According to r2SCAN meta-GGA, Mg3RhAg2 (P4/mmm) has an average DOS within approximately ±0.2 eV of the Fermi level of 0.279 states/eV per atom.
At the r2SCAN meta-GGA level, Y3InO6 (R-3) shows an a of 9.520 Å and a length of lattice vector c of 11.06 Å.
At the MS0 level, a (001)-oriented surface of ordered InP0.5Sb0.5 (P2_1/m) (10.8-Å-thick slab) shows a vacuum work function of 4.11 eV.
According to HSE06 hybrid DFT, CuInSiTe4 (I-4) has an a of 6.277 Å and a length of lattice vector c of 11.32 Å.
According to r2SCAN meta-GGA, a (110)-oriented surface of Sr2AgGa (P4/mmm) (5.4-Å-thick slab) (remark: doubtful) has an average DOS within approximately ±0.2 eV of the Fermi level of 0.434 states/eV per atom.
According to HSE06 hybrid DFT, ordered MgAg2Sn0.5Ge0.5Se4 (C2) has a computed E_g of 1.45 eV.
At the r2SCAN meta-GGA level, a neutral carbon-site vacancy in YFeC (P4_2/mmc) (24-atom supercell, referenced to the pure elements) shows a formation energy E_f of 1.45 eV.
At the r2SCAN+rVV10 level, a neutral tin-on-sulfur antisite (site 1 of 5) in Mo3SnS5Se3 (P3m1) (supercell size: 36 atoms) (remark: doubtful: the moment doesn't fit the electron count, so bands are partly filled on this k-mesh) shows a net μ_spin per cell of 1.241 Bohr magnetons and a max. atomic spin moment m_s of 0.173 Bohr magnetons.